Simulation summary

When SrAg5In2 (Immm) is calculated with DFT-r2SCAN, the orbital-resolved DOS at EF for Sr 4d (eV⁻¹ per Sr atom) is 0.55, the orbital-resolved DOS at EF for Ag 4d (eV⁻¹ per Ag atom) is 0.044, the orbital-resolved DOS at EF for In 5s (eV⁻¹ per In atom) is 0.075 and the orbital-resolved DOS at EF for In 5p (eV⁻¹ per In atom) is 0.63.
When CsTl2MoCl8 (P2/m) is calculated with r2SCAN+U+rVV10, the electric field gradient Vzz at Cs is 4.55 ×10²¹ V/m², the ηQ(Cs) is 0.81, the Cs NQCC (absolute value) is 0.378 MHz, the highest nuclear quadrupole resonance frequency of cesium is 0.075 MHz, the electric field gradient Vzz at Tl is 10.3 ×10²¹ V/m² and the ηQ(Tl) is 0.65.
We ran DFT-HSE06 on Ni4Mo4O17(O2) (P1) and found that its computed E_gap is 2.19 eV.
We ran DFT-r2SCAN on NiPd2Sn6 (P21/c) and found that its average volume per atom is 21.3 Å³/atom.
When Al3O3N (Pnma) is calculated with DFT-r2SCAN, the K/μ is 1.58, the longitudinal wave velocity is 10.8 km s⁻¹, the transverse sound velocity is 6.31 km s⁻¹, the average sound velocity is 7.00 km s⁻¹, the Debye temperature TD is 999 K and the κph,min is 3.0 W/(m·K).
We ran DFT-r2SCAN on K2ThRe2N6 (C2/m) and found that its electric field gradient Vzz at K is 0.95 ×10²¹ V/m², its ηQ(K) is 0.30, its K NQCC (absolute value) is 1.38 MHz, its highest nuclear quadrupole resonance frequency of potassium is 0.701 MHz, its electric field gradient Vzz at Th is 21.9 ×10²¹ V/m² and its ηQ(Th) is 0.75.
We ran DFT-r2SCAN on LaIrAs (P63/mmc) and found that its interband imaginary permittivity ε″ at 0.5 eV is 37, its interband imaginary permittivity ε″ at 0.75 eV is 38, its interband imaginary permittivity ε″ at 1 eV is 28, its interband imaginary permittivity ε″ at 1.25 eV is 13, its interband imaginary permittivity ε″ at 1.5 eV is 11 and its interband imaginary permittivity ε″ at 2 eV is 10.
When TlPb5Cl11 (C2/m) is calculated with r2SCAN+rVV10, the NN Pb–Cl separation is 2.82 angstrom and the NN Tl–Cl separation is 3.52 angstrom.